{"compound": "CdHgTe2", "space_group": "F-43m, No. 216", "method": "r2SCAN+rVV10", "K_0 [GPa]": 43}
{"compound": "ZnCu2Mg", "space_group": "Fm-3m, No. 225", "method": "r²SCAN", "K_0 [GPa]": 103}
{"compound": "LiBTe2", "space_group": "I-42d, No. 122", "method": "r²SCAN", "K_0 [GPa]": 43}
{"compound": "Zn4As2Br3", "space_group": "Pa-3", "method": "r²SCAN", "K_0 [GPa]": 41}
{"compound": "In4C6Te5", "space_group": "P3m1, No. 156", "method": "r2SCAN+rVV10", "K_0 [GPa]": 47}
{"compound": "Hg2Cd2GeS6", "space_group": "Cc", "method": "r2SCAN+rVV10", "K_0 [GPa]": 44}
{"compound": "Ga3CoNa4O8", "space_group": "R-3m, No. 166", "method": "r2SCAN+rVV10", "K_0 [GPa]": 160}
{"compound": "CoAsTe", "space_group": "P213", "method": "r²SCAN", "K_0 [GPa]": 114}
{"compound": "Sc2Y2BaLi2Te6", "space_group": "R-3m, No. 166", "method": "r²SCAN", "K_0 [GPa]": 49}
{"compound": "IrRhGd2B4", "space_group": "P2_1/m, No. 11", "method": "r2SCAN+rVV10", "K_0 [GPa]": 190}
{"compound": "Zr2H", "space_group": "Pn-3m, No. 224", "method": "GGA-PBEsol", "K_0 [GPa]": 109}
{"compound": "Bi2Sr2O7", "space_group": "Imma, No. 74", "method": "r²SCAN", "K_0 [GPa]": 117}